First-principles data

Task: estimate the DD-r2SCAN result for Rh substituting for Hf in monoclinic HfO2 (total magnetization (μB): 3 for q = +2, 2 for q = +1) (remark: the same atoms are lower as another defect; the spin is unsure; a lower electronic state was found; from an extrapolated curve; such values missed their lab check).
Answer: Franck–Condon relaxation energy in charge state +2 after a vertical transition from charge state +1 1.10 eV and Huang–Rhys factor S for relaxation in charge state +2 from the geometry of charge state +1 34

Q: What does DD-r2SCAN give for Ru at an interstitial site in wurtzite GaN (total magnetization (μB): 0 for q = +2, 1 for q = +1) (remark: one charge is never the lowest (negative U); such values missed their lab check)?
A: The Franck–Condon relaxation energy in charge state +2 after a vertical transition from charge state +1 is 0.97 eV, the Huang–Rhys factor S for relaxation in charge state +2 from the geometry of charge state +1 is 26, the ħω_eff, charge state q = +2, along the +2/+1 configuration coordinate is 33 meV, the Franck–Condon relaxation energy in charge state +1 after a vertical transition from charge state +2 is 0.88 eV, the Huang–Rhys factor S for relaxation in charge state +1 from the geometry of charge state +2 is 25 and the ħω_eff, charge state q = +1, along the +2/+1 configuration coordinate is 31 meV.

Q: What does r2SCAN give for Ir substituting for Si in β-Si3N4 (total magnetization (μB): 0 for q = +1, 1 for q = 0) (remark: such values missed their lab check)?
A: The Franck–Condon relaxation energy in charge state +1 after a vertical transition from charge state 0 is 0.66 eV, the Huang–Rhys factor S for relaxation in charge state +1 from the geometry of charge state 0 is 14, the ħω_eff, charge state q = +1, along the +1/0 configuration coordinate is 36 meV, the Franck–Condon relaxation energy in charge state 0 after a vertical transition from charge state +1 is 0.72 eV, the Huang–Rhys factor S for relaxation in charge state 0 from the geometry of charge state +1 is 15 and the ħω_eff, charge state q = 0, along the +1/0 configuration coordinate is 38 meV.

Q: What does r2SCAN give for F substituting for O in quartz (SiO2) (P3221, no. 154) (total magnetic moment 1 μB for q = 0 and 0 μB for q = -1, metastable configuration at q = -1) (remark: one charge is never the lowest (negative U); such values missed their lab check)?
A: The Franck–Condon relaxation energy in charge state 0 after a vertical transition from charge state -1 is 1.55 eV, the Huang–Rhys factor S for relaxation in charge state 0 from the geometry of charge state -1 is 38, the ħω_eff, charge state q = 0, along the 0/-1 configuration coordinate is 35 meV, the Franck–Condon relaxation energy in charge state -1 after a vertical transition from charge state 0 is 1.49 eV, the Huang–Rhys factor S for relaxation in charge state -1 from the geometry of charge state 0 is 33 and the ħω_eff, charge state q = -1, along the 0/-1 configuration coordinate is 38 meV.

Q: What does HSE06 give for N on Si's site next to a vacancy of Si in diamond cubic Si (Fd-3m) (net spin 1 μB at charge 0 and 0 μB at charge -1) (remark: the spin is unsure; such values missed their lab check)?
A: The Franck–Condon relaxation energy in charge state 0 after a vertical transition from charge state -1 is 0.28 eV, the Huang–Rhys factor S for relaxation in charge state 0 from the geometry of charge state -1 is 17, the ħω_eff, charge state q = 0, along the 0/-1 configuration coordinate is 16 meV, the Franck–Condon relaxation energy in charge state -1 after a vertical transition from charge state 0 is 0.26 eV, the Huang–Rhys factor S for relaxation in charge state -1 from the geometry of charge state 0 is 16 and the ħω_eff, charge state q = -1, along the 0/-1 configuration coordinate is 16 meV.